HfCoAs2 (space group P4/nmm)
functional: r2SCAN
volume-specific absorption cross-section σ_abs/V of a small sphere in H₂O (400–700 nm): 14 μm²/μm³
volume-specific absorption cross-section σ_abs/V of a small sphere in H₂O (700–1350 nm): 4.3 μm²/μm³

Sc6As2P3S (space group C2/m)
functional: r2SCAN
volume-specific absorption cross-section σ_abs/V of a small sphere in H₂O (400–700 nm): 12 μm²/μm³
volume-specific absorption cross-section σ_abs/V of a small sphere in H₂O (700–1350 nm): 5.3 μm²/μm³